DFT results

The reaction C4H7O2* + H2 → nPrCOOH + H* at a full inhibitor layer of butanoic acid (bound by nPrCOOH + OH* → C4H7O2* + H2O; 4.5 per nm²) on amorphous Al2O3 with 7.2 OH per nm² (1.11 nm² cell) was studied in ωB97M-V//r2SCAN+rVV10 (remark: r2SCAN+rVV10 missed its lab check on layers' densities and losses; a higher saddle may lie on the way; one patch of a glass that a learned potential made; the reference surface relaxed to a lower form; the slab has a lower form), where its activation barrier (from the adsorbed state) equals 2.08 eV and its transition-state energy (relative to the separated reactants) equals 1.97 eV.
The reaction Hf(NMe2)4 → Hf(NMe2)3* + NMe2* (Hf(NMe2)4 = tetrakis(dimethylamido)hafnium) at a full inhibitor layer of benzenethiol (bound by PhSH → C6H5S* + ½ H2; 1.9 per nm²) on bare (0001) face of ruthenium (1.57 nm² supercell, gas pressure 10 Pa) was studied in transition-state theory on optB88-vdW//r2SCAN+rVV10 (remark: not checked against measurements; an unconfirmed saddle; the inhibitors move aside, over an unknown barrier; with estimated vibrations), where its log10 of the rate constant of the reaction from the adsorbed state in s⁻¹ (250 °C) equals -8.8.
H2O adsorbed on a full inhibitor layer of acetic acid (bound by AcOH + OH* → C2H3O2* + H2O; 4.1 per nm²) on amorphous MoO3 slab with a surface OH density of 4.1 per nm², modeling the native oxide on molybdenum (1.46 nm² supercell) was studied in rev-vdW-DF2//r2SCAN+rVV10 (remark: r2SCAN+rVV10 missed its lab check on layers' densities and losses; one patch of a glass that a learned potential made), where its molecular adsorption energy (negative if bound) equals -0.38 eV.
Within transition-state theory on HSE06-D3(BJ)//r2SCAN+rVV10, the reaction [C8H17O3P]H* + MoCl5 → [C8H17O3P]MoCl4* + HCl at a full inhibitor layer of octylphosphonic acid (bound by OctPO3H2 + OH* → PC8H18O3* + H2O; 4.1 per nm²) on amorphous SiO2 surface with an OH density of 4.1 nm⁻² (1.45 nm² supercell, gas pressure 10 Pa) (remark: not checked against measurements; a higher saddle may lie on the way; no saddle was found; one patch of a glass that a learned potential made; the products lie above the transition state; the slab has a lower form; with estimated vibrations) is found to have a log10 of the net rate per site in s⁻¹, ignoring competing reactions (250 °C) of -8.8, a log10 of the net rate per site in s⁻¹, ignoring competing reactions (400 °C) of -6.9 and a log10 of the net rate per site in s⁻¹, ignoring competing reactions (550 °C) of -5.7.
Within transition-state theory on optB88-vdW//r2SCAN+rVV10, the reaction Mo(CO)6 → Mo(CO)5* + CO on m-HfO2(-111) with surface chlorine in both bridging (6.9 nm⁻²) and terminal (2.3 nm⁻²) positions (1.31 nm² supercell, gas pressure 10 Pa) (remark: r2SCAN+rVV10 missed its lab check on sticking probabilities; includes the strain of a crowded layer) is found to have a Arrhenius activation energy of the reaction from the adsorbed state (250 °C) of 1.41 eV, a log10 of the rate constant of the reaction from the adsorbed state in s⁻¹ (250 °C) of 0.4, a log10 of the reverse rate constant in s⁻¹ (250 °C) of 7.5 and a log10 of the reaction probability per collision (250 °C) of -11.8.
Within transition-state theory on rev-vdW-DF2//r2SCAN+rVV10, the reaction [C6H5N]H* + HfCp(OMe)3 → [C6H5N]Hf(C5H5)(OMe)2* + MeOH (HfCp(OMe)3 = (cyclopentadienyl)trimethoxohafnium) at a full inhibitor layer of aniline (bound by aniline → C6H6N* + ½ H2; 2.7 per nm²) on bare (110) face of tungsten (1.48 nm² supercell, gas pressure 10 Pa) (remark: not checked against measurements; with estimated vibrations) is found to have a Arrhenius activation energy of the reaction from the adsorbed state (250 °C) of 0.83 eV, a log10 of the rate constant of the reaction from the adsorbed state in s⁻¹ (250 °C) of -0.9, a log10 of the reverse rate constant in s⁻¹ (250 °C) of 11.2 and a log10 of the reaction probability per collision (250 °C) of -13.1.
Within transition-state theory on optB88-vdW//r2SCAN+rVV10, the reaction RuO4 → RuO3* + O* on bare Cu(100) (1.01 nm² cell, gas at 10 Pa) (remark: r2SCAN+rVV10 missed its lab check on sticking probabilities; a higher saddle may lie on the way; the path was followed in a higher electronic state) is found to have a Arrhenius activation energy of the reaction from the adsorbed state (250 °C) of 0.30 eV, a log10 of the rate constant of the reaction from the adsorbed state in s⁻¹ (250 °C) of 9.1, a log10 of the reverse rate constant in s⁻¹ (250 °C) of 4.5 and a log10 of the reaction probability per collision (250 °C) of 0.0.
The reaction Hf(OtBu)4 → Hf(OtBu)3* + OtBu* (Hf(OtBu)4 = tetrakis(tert-butoxo)hafnium) on bare NiAl(110) (0.92 nm² cell) was studied in r2SCAN+rVV10 (remark: crowded by its periodic images; the saddle may be that of another motion), where its Hf-O distance at the transition state (a bond that the reaction breaks) equals 3.71 Å and its lower bound on the transition state's imaginary frequency equals 71 cm-1.